DFT results

compound & theory & log10 of the forward rate constant in s⁻¹ (200 °C) & log10 of the forward rate constant in s⁻¹ (300 °C) & log10 of the forward rate constant in s⁻¹ (400 °C) & log10 of the backward rate constant in s⁻¹ (300 °C, per site at unit coverages) \\
\hline
the reaction cyclo[CH(O)CHCHCHCHCH]* → cyclo[CCHCHCH(O)CHCH]* + H* on Mo(110) & harmonic transition-state theory on RPBE//rev-vdW-DF2 & 3.0 & 4.8 & 6.1 & 4.8 \\